Computed values

| compound | space group | system | theory | volume per atom [A^3/atom] |
|---|---|---|---|---|
| orthorhombic CaLaPbSn<sub>5</sub> | No. 47 | 2 + 2 superlattice | PET-OMat-S (machine-learned potential) | 28.1 |
| hexagonal LiScSeS | No. 187 | 1 + 1 superlattice | PBEsol | 21.7 |